Calculated properties

DFT (PBEsol) gives hexagonal AsKRb2 [P63/mmc, hexagonal] a lowest q = 0 optical phonon frequency ν_opt (minus sign if imaginary) of 41.85 1/cm.
DFT (r2SCAN) gives monoclinic NbO8ScTaY [P2, monoclinic] a mean interatomic distance between tantalum and its 6 nearest neighbouring atoms of 2.008 angstrom and a mean interatomic distance between niobium and its 6 nearest neighbouring atoms of 2.018 angstrom.